First-principles data

| Compound | Case | Theory | Remark | BE(Zr 3d5/2) relative to E_vac of the surface prior to adsorption (single-line experimental calibration) [eV] |
|---|---|---|---|---|
| hydroxylated monoclinic ZrO2(-111) surface (4.5 bridging OH/nm²) | surface Zr atom (bonded to 6 O, and to N of the adsorbate; 1.5 Å below the adsorbate-free surface's top heavy atom; one of 2 alike) beside the adsorbed product of the step O-H* + Ti(NMe2)4 → O-Ti(NMe2)3* + HNMe2, coverage 0.75 per nm² | PBEsol ΔSCF on r2SCAN+rVV10 geometries | its lab check passed, but had no case like this; its calibration, in a metal, may not carry over; the product may have lower forms; less sure for a transition metal in a compound | 185.67 |